Simulation summary

Hf$_{5}$ZnSb$_{2}$ in No. 140 was studied in r2SCAN, where its magnetic moment equals 0.00 μB per atom.

ZrNb3C4 in I4/mmm was studied in r2SCAN, where its magnetic moment equals 0.00 μB per atom.

Au$_{2}$GeTe$_{2}$Se in No. 44 was studied in r2SCAN+rVV10, where its magnetic moment equals 0.00 μB per atom.

Within r2SCAN+rVV10, Sc$_{3}$PbC in No. 221 is found to have a magnetic moment of 0.00 μB per atom.

Within r2SCAN+rVV10, shandite-type Ni$_{3}$Sn$_{2}$S$_{2}$ in No. 166 is found to have a magnetic moment of 0.00 μB per atom.

SmMnSi in No. 129 was studied in r2SCAN (remark: 4f moments left out), where its magnetic moment equals 0.00 μB per atom.

CaAuIn$_{2}$ in No. 63 was studied in r2SCAN, where its magnetic moment equals 0.00 μB per atom.

Ni$_{15}$Ti$_{4}$O$_{24}$ in No. 164 was studied in r2SCAN+U, where its magnetic moment equals 0.37 μB per atom.

Sc2Pt3Al5 in Cmc21 was studied in r2SCAN, where its magnetic moment equals 0.00 μB per atom.

Within r2SCAN, CaPbTe$_{2}$ in No. 166 is found to have a magnetic moment of 0.00 μB per atom.

Within r2SCAN, Co$_{6}$Zn$_{5}$In in No. 10 (remark: the magnetic order is undecided) is found to have a magnetic moment of 0.74 μB per atom.

Fe4Zn5 in I4/mmm was studied in r2SCAN, where its magnetic moment equals 1.18 μB per atom.

Cu$_{2}$ZrSe$_{3}$ in No. 12 was studied in r2SCAN+rVV10, where its magnetic moment equals 0.00 μB per atom.

aluminium niobate in No. 13 was studied in HSE06, where its magnetic moment equals 0.00 μB per atom.

Within r2SCAN, NaMgScMoO$_{6}$ in No. 4 is found to have a magnetic moment of 0.00 μB per atom.

Nd4Hg3 in R-3 was studied in r2SCAN (remark: 4f moments left out), where its magnetic moment equals 0.27 μB per atom.

Within r2SCAN, In$_{2}$Ga$_{3}$As$_{3}$S$_{3}$ in No. 25 is found to have a magnetic moment of 0.00 μB per atom.

Nb$_{2}$S in No. 129 was studied in vdW-DF3-opt2, where its magnetic moment equals 0.00 μB per atom.

ZrGe$_{2}$O$_{6}$ in No. 162 was studied in r2SCAN+rVV10, where its magnetic moment equals 0.00 μB per atom.

Within r2SCAN, Mg$_{2}$Ti$_{5}$C$_{3}$ in No. 166 is found to have a magnetic moment of 0.00 μB per atom.

Within r2SCAN+U+rVV10, TiSiO3 in C2/m (remark: the magnetic order is undecided) is found to have a magnetic moment of 0.00 μB per atom.

Within r2SCAN+U, CuTaO3 in C2/m is found to have a magnetic moment of 0.00 μB per atom.

ordered In$_{0.125}$Al$_{0.875}$N in No. 8 was studied in r2SCANh, where its magnetic moment equals 0.00 μB per atom.

C15 CaPt$_{2}$ in No. 227 was studied in r2SCAN, where its magnetic moment equals 0.00 μB per atom.